Relaxed structures from a DFT study of an ordered monolayer of the amine C8H19N (R-NH2 → RNH2*, R = octyl) on bare WC(0001), ending in W

They can include metastable forms, forms that only their symmetry keeps from distorting, and reference structures, such as a clean host or a free molecule. Many lattices were held, and may come from another functional. Learned potentials proposed many of the starting structures, and made any amorphous part.

A slab (31 C, 38 H, 2 N and 20 W atoms), relaxed in rev-vdW-DF2 with the first 15 atoms held:
91
Lattice="-5.0353 -5.8142 0 2.5176 -4.3607 0 0 0 42" pbc="T T F"
W -2.518 -7.268 1
W 0 -5.814 1
W -2.518 -4.361 1
W 0 -2.907 1
W 0 0 1
C -0.839 -7.268 2.416
C -3.357 -5.814 2.416
C -0.839 -4.361 2.416
C 1.678 -2.907 2.416
C -0.839 -1.454 2.416
W -2.518 -7.268 3.833
W 0 -5.814 3.833
W -2.518 -4.361 3.833
W 0 -2.907 3.833
W 0 0 3.833
C -3.356 -8.721 5.26
C -0.839 -7.267 5.261
C -3.356 -5.814 5.26
C -0.839 -4.362 5.26
C -0.839 -1.453 5.259
W -2.515 -7.266 6.685
W -0.003 -5.816 6.682
W -2.518 -4.361 6.687
W 0 -2.907 6.682
W 0 -0.001 6.683
C -3.354 -8.703 8.123
C -0.851 -7.249 8.142
C -3.344 -5.828 8.126
C -0.834 -4.38 8.123
C -0.855 -1.45 8.12
W -2.511 -10.162 9.462
W 0.019 -5.815 9.544
W -2.527 -4.355 9.469
W -0.009 -2.911 9.462
W -2.524 -7.286 9.555
H -3.853 -7.076 11.823
N -2.824 -7.146 11.905
N 0.208 -5.749 11.861
H 0.742 -4.864 11.884
H -2.515 -6.199 12.162
H -0.582 -2.504 12.176
H -0.706 -5.55 12.282
H -2.071 -3.415 12.307
C -1.609 -2.453 12.597
H -2.981 -9.078 12.652
H -1.368 -8.401 12.74
C -2.43 -8.153 12.907
C -1.579 -2.28 14.109
C -2.665 -7.754 14.366
H -1.016 -1.364 14.371
H -3.742 -7.581 14.548
H -0.087 -6.485 14.492
H -1.511 -4.4 14.518
H 0.077 -3.635 14.454
H -2.166 -6.786 14.573
C -0.959 -3.485 14.812
H -2.643 -9.78 15.119
H -3.579 -4.65 15.077
C -2.124 -8.822 15.32
C -0.968 -3.356 16.333
H -0.431 -2.432 16.623
H 0.69 -4.692 16.699
H -2.009 -3.215 16.681
C -2.238 -8.501 16.811
H -0.889 -5.472 16.751
H -1.729 -7.54 17.023
C -0.349 -4.551 17.049
H -3.297 -8.345 17.086
H -3.094 -5.398 17.384
H -4.661 -6.2 17.46
C -4.149 -5.243 17.682
C -0.359 -4.434 18.573
H -0.221 -6.553 18.936
H -1.4 -4.322 18.931
H 0.161 -3.503 18.874
H -1.184 -1.37 18.895
C -4.211 -4.974 19.185
C 0.296 -5.63 19.259
H -1.168 -8.387 19.411
H -2.743 -9.172 19.495
H -2.569 -6.289 19.672
H -4.157 -7.033 19.85
C -3.598 -6.094 20.026
C 0.289 -5.544 20.783
H 0.793 -4.626 21.129
H -0.739 -5.523 21.178
H -1.71 -2.041 21.242
C -3.58 -5.776 21.52
H -3.006 -4.856 21.721
H -4.599 -5.618 21.907
H -3.124 -6.59 22.105

A slab (31 C, 38 H, 2 N and 20 W atoms), relaxed in rev-vdW-DF2 with the first 15 atoms held:
91
Lattice="-5.0353 -5.8142 0 2.5176 -4.3607 0 0 0 42" pbc="T T F"
W -2.518 -7.268 1
W 0 -5.814 1
W -2.518 -4.361 1
W 0 -2.907 1
W 0 0 1
C -0.839 -7.268 2.416
C -3.357 -5.814 2.416
C -0.839 -4.361 2.416
C 1.678 -2.907 2.416
C -0.839 -1.454 2.416
W -2.518 -7.268 3.833
W 0 -5.814 3.833
W -2.518 -4.361 3.833
W 0 -2.907 3.833
W 0 0 3.833
C -0.838 -7.267 5.26
C -3.357 -5.814 5.259
C -0.839 -4.36 5.261
C 1.678 -2.907 5.26
C -0.839 -1.455 5.26
W -2.518 -7.269 6.681
W 0.001 -5.815 6.687
W -2.515 -4.358 6.681
W -0.003 -2.908 6.685
W 0 -0.001 6.683
C -0.825 -7.279 8.122
C -3.354 -5.796 8.119
C -0.851 -4.34 8.142
C 1.662 -2.904 8.123
C -0.833 -1.473 8.128
W -2.508 -7.252 9.457
W -0.01 -5.803 9.47
W -2.53 -4.378 9.546
W 2.507 -4.364 9.465
W 0.02 -2.913 9.554
N -2.744 -4.184 11.845
H 0.843 -1.875 11.766
H -1.241 -8.368 11.887
N 0.263 -2.722 11.916
H -2.298 -3.272 12.007
H 1.901 -3.963 12.231
H -0.598 -2.387 12.369
H -1.364 -5.605 12.519
H -3.052 -6.014 12.797
C -2.329 -5.179 12.849
H 0.376 -4.622 12.809
C 0.971 -3.693 12.773
H -3.052 -8.134 14.093
H -1.566 -3.715 14.234
C 1.286 -3.176 14.177
C -2.234 -4.599 14.255
H -3.223 -4.219 14.575
H 0.367 -2.773 14.644
H -4.726 -6.081 14.655
H -0.755 -6.034 14.909
C 1.891 -4.239 15.099
H 1.203 -5.105 15.162
C -1.703 -5.597 15.28
H -2.408 -6.444 15.372
H -2.155 -8.677 16.441
C -2.868 -9.522 16.508
H -0.775 -4.123 16.56
C -1.476 -4.975 16.656
H 1.236 -3.278 16.923
H -2.425 -4.543 17.023
H -3.894 -6.622 17.087
H 0.009 -6.403 17.317
C 0.2 -0.386 17.486
H -0.505 -1.238 17.557
C -0.937 -5.962 17.688
H -1.643 -6.809 17.788
H -3.884 -4.776 18.806
C -4.585 -5.63 18.883
H 0.002 -4.484 18.955
C -0.705 -5.331 19.059
H 2.027 -3.752 19.283
H -1.651 -4.887 19.421
H -3.085 -7.065 19.476
H -1.753 -2.404 19.723
C -4.025 -6.646 19.879
H 0.313 -1.686 19.965
C -0.169 -6.31 20.103
H -0.884 -7.145 20.222
H -3.078 -5.192 21.201
C -3.768 -6.05 21.262
H 0.757 -4.789 21.357
C 0.086 -5.656 21.46
H -4.7 -5.686 21.722
H -3.324 -6.789 21.948
H -0.852 -5.295 21.91
H 0.551 -6.357 22.171

A slab (31 C, 38 H, 2 N and 20 W atoms), relaxed in rev-vdW-DF2 with the first 15 atoms held:
91
Lattice="-5.0353 -5.8142 0 2.5176 -4.3607 0 0 0 42" pbc="T T F"
W -2.518 -7.268 1
W 0 -5.814 1
W -2.518 -4.361 1
W 0 -2.907 1
W 0 0 1
C -0.839 -7.268 2.416
C -3.357 -5.814 2.416
C -0.839 -4.361 2.416
C 1.678 -2.907 2.416
C -0.839 -1.454 2.416
W -2.518 -7.268 3.833
W 0 -5.814 3.833
W -2.518 -4.361 3.833
W 0 -2.907 3.833
W 0 0 3.833
C -3.355 -8.722 5.26
C -0.839 -7.268 5.26
C -3.357 -5.814 5.26
C -0.839 -4.36 5.259
C -0.839 -1.454 5.26
W -2.517 -7.268 6.686
W -5.033 -5.813 6.682
W 0.001 -5.815 6.683
W -2.521 -4.363 6.683
W 0 -2.908 6.683
C -3.342 -8.735 8.121
C -0.833 -7.284 8.124
C -3.369 -5.797 8.142
C -0.856 -4.358 8.12
C -0.831 -1.44 8.12
W -2.517 -7.255 9.466
W -0.012 -5.82 9.465
W -2.497 -4.365 9.545
W 2.49 -4.373 9.547
W 0.014 -2.9 9.463
N -4.941 -5.84 11.847
H -1.6 -3.414 11.781
N -2.331 -4.139 11.908
H -4.373 -6.691 11.961
H -4.33 -5.03 11.971
H -0.909 -5.57 12.334
H -3.138 -3.635 12.303
H 0.808 -3.553 12.466
H -2.538 -6.086 12.69
H 0.974 -5.302 12.728
C -1.855 -5.223 12.785
C 1.507 -4.339 12.814
H -2.445 -8.988 14.278
C -1.676 -4.843 14.25
C 1.95 -4.08 14.255
H -1.027 -3.949 14.323
H -3.934 -6.927 14.401
H -0.116 -6.298 14.579
H -2.649 -4.55 14.69
H 1.058 -3.825 14.855
H -0.463 -1.789 14.863
C 0.163 -0.878 14.937
H -1.732 -6.876 14.985
C -1.067 -5.992 15.053
C -4.575 -6.403 16.411
C -0.816 -5.664 16.523
H -3.925 -5.509 16.481
H -0.17 -4.767 16.591
H -2.973 -7.837 16.671
H -1.73 -2.725 16.8
H 2.037 -4.672 16.92
H -1.768 -5.382 17.011
H 0.464 -2.641 17.086
H -0.808 -7.709 17.224
C -3.923 -7.561 17.164
C -0.164 -6.81 17.293
C -3.66 -7.264 18.641
H -3.02 -6.364 18.727
C 0.1 -6.489 18.763
H 0.741 -5.588 18.827
H -2.054 -8.688 18.861
H -0.811 -3.544 19.018
H 0.425 -1.189 19.143
H -0.849 -6.214 19.26
H 1.397 -3.507 19.299
C -2.994 -8.425 19.379
H -2.394 -4.168 19.478
C -1.751 -3.27 19.529
C -2.708 -8.134 20.85
H -2.091 -7.228 20.963
C -1.465 -2.928 20.99
H -0.852 -2.016 21.068
H -2.17 -8.968 21.331
H -3.639 -7.969 21.414
H 0.12 -7.106 21.547
H -0.925 -3.741 21.501

A slab (17 C, 19 H, 1 N and 12 W atoms), relaxed in rev-vdW-DF2 with the first 9 atoms held:
49
Lattice="-2.5176 -4.3607 0 2.5176 -4.3607 0 0 0 42" pbc="T T F"
W 0 -5.814 1
W 0 -2.907 1
W 0 0 1
C -0.839 -4.361 2.416
C 1.678 -2.907 2.416
C -0.839 -1.454 2.416
W 0 -5.814 3.833
W 0 -2.907 3.833
W 0 0 3.833
C -0.839 -4.361 5.26
C 1.678 -2.907 5.26
C -0.839 -1.454 5.26
W 0 -5.814 6.685
W 0 -2.907 6.686
W 0 0 6.68
C -0.855 -4.363 8.127
C 1.686 -2.922 8.127
C -0.83 -1.44 8.127
W 0 -8.717 9.547
W 0.002 -5.813 9.471
W 0.003 -2.912 9.473
N -2.448 -4.459 11.876
H 0.459 -1.048 11.973
H -0.721 -3.328 12.123
H 1.603 -4.496 12.169
H 0.314 -6.889 12.653
C -1.67 -3.498 12.677
H -0.875 -4.95 14.058
C -1.355 -3.951 14.1
H 0.474 -2.805 14.165
H -2.285 -4.081 14.686
C -0.418 -2.971 14.805
H -0.912 -1.982 14.888
H 0.529 -4.423 16.097
H -0.649 -6.643 16.201
C 0.038 -3.434 16.188
H -0.845 -3.595 16.836
C 0.996 -2.454 16.863
H 0.499 -1.468 16.963
H 1.988 -3.899 18.136
H 0.791 -6.111 18.227
C 1.487 -2.915 18.235
C -0.072 -6.285 18.897
H 0.62 -3.084 18.902
H -0.578 -5.307 18.995
H -1.576 -3.357 20.195
C 0.419 -6.749 20.267
H 1.118 -6.024 20.715
H -0.423 -6.879 20.966

A slab (17 C, 19 H, 1 N and 12 W atoms), relaxed in rev-vdW-DF2 with the first 9 atoms held:
49
Lattice="-2.5176 -4.3607 0 2.5176 -4.3607 0 0 0 42" pbc="T T F"
W 0 -5.814 1
W 0 -2.907 1
W 0 0 1
C -0.839 -4.361 2.416
C 1.678 -2.907 2.416
C -0.839 -1.454 2.416
W 0 -5.814 3.833
W 0 -2.907 3.833
W 0 0 3.833
C 1.678 -5.814 5.26
C -0.839 -4.36 5.26
C 1.678 -2.907 5.26
W 0 -5.814 6.686
W 0 -2.907 6.685
W 0 0 6.68
C -0.856 -4.361 8.128
C 1.686 -2.921 8.123
C -0.83 -1.439 8.127
W 0.004 -5.814 9.472
W 2.511 -4.355 9.548
W 0.004 -2.911 9.471
N -2.431 -4.34 11.892
H -1.429 -4.542 12.008
H 0.078 -6.631 12.109
H -0.44 -0.814 12.176
H 1.112 -3.07 12.632
C -0.302 -7.512 12.671
C 0.229 -7.468 14.101
H 0.186 -5.31 14.135
H -1.186 -3.216 14.078
H -0.153 -8.325 14.69
C -0.136 -6.15 14.784
H -1.239 -6.065 14.856
H -0.934 -1.684 16.092
C 0.481 -5.972 16.17
H 0.403 -3.811 16.155
H 0.171 -6.809 16.826
C 0.105 -4.643 16.824
H -0.998 -4.578 16.906
H 1.831 -4.487 18.125
C 0.726 -4.429 18.203
H 0.632 -2.271 18.16
C 0.333 -3.094 18.835
H 0.428 -5.255 18.877
H -0.769 -3.04 18.904
H -0.471 -7.273 20.176
C 0.945 -2.876 20.218
H 0.658 -1.899 20.639
H 0.616 -3.656 20.925

A slab (17 C, 19 H, 1 N and 12 W atoms), relaxed in rev-vdW-DF2 with the first 9 atoms held:
49
Lattice="-2.5176 -4.3607 0 2.5176 -4.3607 0 0 0 42" pbc="T T F"
W 0 -5.814 1
W 0 -2.907 1
W 0 0 1
C -0.839 -4.361 2.416
C 1.678 -2.907 2.416
C -0.839 -1.454 2.416
W 0 -5.814 3.833
W 0 -2.907 3.833
W 0 0 3.833
C -0.839 -4.361 5.26
C 1.678 -2.907 5.26
C -0.839 -1.454 5.26
W 0 -5.814 6.685
W 0 -2.907 6.685
W 0 0 6.681
C 1.685 -5.799 8.127
C -0.856 -4.36 8.123
C 1.686 -2.92 8.128
W -0.006 -5.811 9.472
W -2.51 -4.364 9.548
W -0.003 -2.903 9.472
N -0.037 -8.625 11.892
H 1.819 -3.484 11.998
H -0.745 -3.262 12.117
H 2.001 -5.125 12.181
H -0.724 -4.947 12.643
C -1.332 -4.023 12.677
H 0.317 -6.992 14.079
C -1.562 -3.538 14.105
H 0.337 -2.509 14.149
H -2.12 -4.292 14.693
C -0.238 -3.204 14.795
H 0.379 -4.122 14.869
H 1.505 -6.024 16.1
H -1.004 -5.929 16.176
C -0.397 -2.582 16.181
H -0.969 -3.269 16.833
C 0.937 -2.241 16.842
H 1.544 -3.163 16.933
H 0.197 -0.662 18.128
H 0.201 -4.96 18.199
C 0.797 -1.59 18.218
C -0.378 -5.624 18.869
H 0.22 -2.258 18.886
H 0.215 -6.554 18.955
C -0.516 -4.975 20.245
H -1.087 -4.033 20.185
H 0.467 -4.745 20.687
H -1.051 -5.64 20.944

A slab (37 C, 38 H, 2 N and 28 W atoms), relaxed in rev-vdW-DF2 with the first 21 atoms held:
105
Lattice="-7.5529 -7.2678 0 2.5176 -4.3607 0 0 0 42" pbc="T T F"
W -5.035 -8.721 1
W -2.518 -7.268 1
W -5.035 -5.814 1
W 0 -5.814 1
W -2.518 -4.361 1
W 0 -2.907 1
W 0 0 1
C -3.357 -8.721 2.416
C -5.874 -7.268 2.416
C -0.839 -7.268 2.416
C -3.357 -5.814 2.416
C -0.839 -4.361 2.416
C 1.678 -2.907 2.416
C -0.839 -1.454 2.416
W -5.035 -8.721 3.833
W -2.518 -7.268 3.833
W -5.035 -5.814 3.833
W 0 -5.814 3.833
W -2.518 -4.361 3.833
W 0 -2.907 3.833
W 0 0 3.833
C -3.358 -8.722 5.261
C -5.876 -7.268 5.262
C -0.839 -7.268 5.26
C -3.357 -5.816 5.26
C -0.839 -4.361 5.261
C 1.678 -2.908 5.262
C -0.839 -1.454 5.262
W -5.036 -8.721 6.69
W -2.52 -7.27 6.684
W -5.036 -5.813 6.684
W 0.003 -5.813 6.686
W -2.517 -4.361 6.685
W 0 -2.906 6.686
W 0 0 6.691
C -3.349 -8.732 8.13
C -0.836 -7.27 8.112
C -5.866 -7.248 8.129
C -3.377 -5.815 8.126
C -0.828 -4.342 8.132
C 1.66 -2.904 8.13
C -0.832 -1.468 8.133
W -5.035 -8.717 9.475
W -2.506 -7.254 9.473
W -0.021 -5.822 9.475
W -2.51 -4.376 9.474
W 2.511 -4.362 9.477
W -5.037 -5.808 9.555
W 0.011 -2.895 9.566
N -5.113 -5.759 11.88
H -1.182 -3.235 11.938
N -0.188 -2.981 11.898
H -2.371 -8.038 12.015
H -6.114 -5.964 11.989
H -4.606 -6.597 12.186
H -2.638 -4.896 12.204
H 0.333 -3.825 12.167
H 0.008 -0.921 12.214
H -5.347 -9.391 12.65
C -4.715 -4.561 12.661
C 0.091 -1.848 12.817
C -3.257 -4.617 13.086
H -2.946 -3.6 13.392
C -6.084 -9.207 13.459
H -2.842 -8.814 13.554
H -0.686 -1.806 13.607
H -5.833 -8.219 13.889
H -3.273 -6.624 13.921
H -0.877 -5.876 13.878
C -2.996 -5.597 14.227
H 1.37 -4.004 14.162
H -6.342 -6.159 14.483
C 1.584 -2.996 14.563
C -1.549 -5.602 14.716
H -1.26 -4.577 15.016
H -3.66 -5.348 15.079
C -4.595 -10.266 15.236
H 0.804 -2.802 15.326
H -4.358 -9.239 15.577
H -1.628 -7.582 15.587
H -1.733 -2.492 15.701
C -1.353 -6.554 15.895
H 0.345 -0.629 16.091
H -4.834 -7.1 16.275
C -6.978 -6.865 16.418
C 0.055 -6.558 16.483
H -2.07 -6.28 16.693
H 0.331 -5.53 16.782
C -5.583 -6.823 17.043
H -5.217 -10.976 17.188
H -5.344 -5.781 17.333
H -2.583 -4.161 17.382
H -0.16 -3.385 17.561
C -2.323 -3.13 17.688
H -5.638 -8.776 17.969
H -3.246 -7.936 18.109
C -5.412 -7.733 18.259
C -0.926 -3.106 18.305
H -0.553 -7.203 18.451
H -0.675 -2.099 18.674
C -4.007 -7.655 18.856
H -6.161 -7.461 19.027
H -3.778 -6.629 19.192
H -0.84 -3.807 19.15
H -3.89 -8.325 19.722

A slab (37 C, 38 H, 2 N and 28 W atoms), relaxed in rev-vdW-DF2 with the first 21 atoms held:
105
Lattice="-5.0353 5.8142 0 -2.5176 -7.2678 0 0 0 42" pbc="T T F"
W -2.518 -4.361 1
W -5.035 -2.907 1
W -2.518 -1.454 1
W -5.035 0 1
W 0 0 1
W -2.518 1.454 1
W -5.035 2.907 1
C -3.357 -5.814 2.416
C -3.357 -2.907 2.416
C -5.875 -1.454 2.416
C -0.839 -1.454 2.416
C -3.357 0 2.416
C -5.875 1.454 2.416
C -3.357 2.907 2.416
W -2.518 -4.361 3.833
W -5.035 -2.907 3.833
W -2.518 -1.454 3.833
W -5.035 0 3.833
W 0 0 3.833
W -2.518 1.454 3.833
W -5.035 2.907 3.833
C -3.356 -5.815 5.26
C -3.358 -2.906 5.26
C -5.873 -1.454 5.263
C -0.838 -1.453 5.26
C -3.358 0 5.261
C -5.873 1.453 5.26
C -3.355 2.907 5.261
W -2.518 -4.36 6.682
W -5.036 -2.904 6.689
W -7.548 -1.454 6.688
W -2.522 -1.452 6.684
W -5.036 -0.004 6.689
W -2.52 1.454 6.686
W -5.032 2.905 6.685
C -3.356 -5.816 8.116
C -3.378 -2.902 8.122
C -0.838 -1.453 8.113
C -3.382 -0.003 8.13
C -5.866 1.439 8.123
C -3.347 2.919 8.13
C -5.858 -1.454 8.156
W -2.515 -4.345 9.459
W -2.501 -1.461 9.472
W -0.014 0.001 9.484
W -2.509 1.438 9.471
W -5.049 2.917 9.476
W -5.036 -2.928 9.557
W -5.037 0.021 9.561
N -4.82 -3.089 11.896
N -5.247 0.17 11.878
H -6.271 0.271 11.945
H -4.92 -4.104 12.022
H -3.298 -1.65 11.992
H -2.762 -3.302 12.141
H -4.858 2.197 12.193
H -5.652 -2.659 12.32
H -5.013 -0.74 12.286
H -3.47 1.115 12.402
C -3.552 -2.614 12.492
C -4.548 1.227 12.634
H -2.349 -0.609 13.763
H -1.348 -2.045 13.86
C -3.468 -2.433 14.008
C -4.77 1.22 14.147
C -2.241 -1.566 14.309
H -4.384 -1.948 14.403
H -5.823 1.471 14.384
H -4.008 3.226 14.433
H -3.396 -3.412 14.517
H -2.781 1.958 14.501
H -4.593 0.206 14.551
C -3.814 2.206 14.821
H -1.023 0.634 15.368
H -4.936 5.089 15.44
C -1.967 -1.264 15.78
C -0.794 -0.292 15.933
H -1.759 -2.202 16.331
H -2.872 -0.832 16.25
C -3.856 2.233 16.349
H -4.312 -4.43 16.549
H -5.454 -3.086 16.525
H -3.709 1.208 16.742
H -4.857 2.552 16.695
H -2.064 -5.28 16.909
C -2.786 3.161 16.925
H -5.952 -0.807 16.953
C -0.443 0.076 17.373
C -6.836 -0.384 17.469
H -1.332 0.503 17.874
H -5.22 4.973 17.937
C -5.253 -4.042 18.449
H -3.186 -3.427 18.549
H -4.335 -2.09 18.545
H -3.716 3.552 18.846
C -6.466 -0.023 18.907
H -5.63 0.694 18.944
H -2.567 2.211 18.86
C -4.16 -3.101 18.958
H -2.285 -5.384 19.436
H -6.165 -0.918 19.476
C -4.087 -3.034 20.482
H -3.293 -2.352 20.822
H -3.883 -4.028 20.913
H -5.039 -2.68 20.91

A slab (37 C, 38 H, 2 N and 28 W atoms), relaxed in rev-vdW-DF2 with the first 21 atoms held:
105
Lattice="-7.5529 -7.2678 0 2.5176 -4.3607 0 0 0 42" pbc="T T F"
W -5.035 -8.721 1
W -2.518 -7.268 1
W -5.035 -5.814 1
W 0 -5.814 1
W -2.518 -4.361 1
W 0 -2.907 1
W 0 0 1
C -3.357 -8.721 2.416
C -5.874 -7.268 2.416
C -0.839 -7.268 2.416
C -3.357 -5.814 2.416
C -0.839 -4.361 2.416
C 1.678 -2.907 2.416
C -0.839 -1.454 2.416
W -5.035 -8.721 3.833
W -2.518 -7.268 3.833
W -5.035 -5.814 3.833
W 0 -5.814 3.833
W -2.518 -4.361 3.833
W 0 -2.907 3.833
W 0 0 3.833
C -3.356 -8.721 5.26
C -5.875 -7.268 5.26
C -0.84 -7.268 5.262
C -3.356 -5.814 5.261
C -0.84 -4.361 5.262
C 1.677 -2.908 5.26
C -0.84 -1.454 5.261
W -5.035 -8.721 6.684
W -2.517 -7.266 6.686
W -5.032 -5.812 6.685
W 0 -5.813 6.691
W -2.518 -4.36 6.691
W 2.514 -4.363 6.686
W -0.002 -2.906 6.685
C -3.348 -8.703 8.128
C -5.874 -7.269 8.111
C -0.857 -7.267 8.129
C -3.35 -5.827 8.134
C -0.833 -4.341 8.131
C 1.657 -2.907 8.125
C -0.83 -1.464 8.134
W -5.026 -11.611 9.477
W -5.03 -8.735 9.471
W -5.061 -5.824 9.472
W -0.004 -5.809 9.476
W -2.525 -4.363 9.482
W -2.509 -7.26 9.559
W 0.004 -2.901 9.557
N -2.783 -7.403 11.878
H -3.719 -6.976 11.918
N -0.064 -2.891 11.877
H -2.928 -8.409 12.038
H -1.02 -2.526 11.963
H -0.105 -3.886 12.126
H -6.312 -8.546 12.241
H -4.91 -10.57 12.407
H -1.404 -5.939 12.466
H -2.746 -3.779 12.535
C 0.854 -2.161 12.789
C -1.894 -6.825 12.912
C -5.552 -10.302 13.271
C -3.365 -3.457 13.397
H 1.597 -3.985 13.676
H 0.287 -1.788 13.663
H -2.494 -6.479 13.776
H -3.867 -4.371 13.771
H -4.351 -8.636 13.966
H -5.371 -6.279 14.05
H 0.507 -6.293 14.123
H -0.757 -4.106 14.326
C -4.731 -9.602 14.354
C -2.511 -2.845 14.508
C -6.084 -6.079 14.876
C -1.464 -3.779 15.111
H -5.394 -9.339 15.202
H -6.462 -7.071 15.191
H -0.663 -6.85 15.317
H -1.959 -4.699 15.473
H -2.424 -8.81 15.738
H -3.492 -6.515 15.831
H -0.259 -2.17 15.906
H 1.119 -4.291 16.018
C -5.352 -5.429 16.05
C -0.69 -3.128 16.257
C -4.232 -6.292 16.626
C 0.428 -3.996 16.831
H -3.565 -9.564 16.85
H -4.645 -7.273 16.932
H -1.395 -2.855 17.066
H 0.002 -4.939 17.223
H -5.921 -9.618 17.546
H -3.121 -4.666 17.513
H -1.641 -6.734 17.608
H -7.015 -7.367 17.691
C -3.522 -5.65 17.817
C 1.224 -3.301 17.937
C -2.397 -6.514 18.381
C 2.359 -4.159 18.491
H -4.263 -5.442 18.611
H -2.782 -7.481 18.743
H 0.538 -3.018 18.757
H -0.548 -0.721 18.951
H -1.884 -6.02 19.22
H -4.613 -10.889 19.257
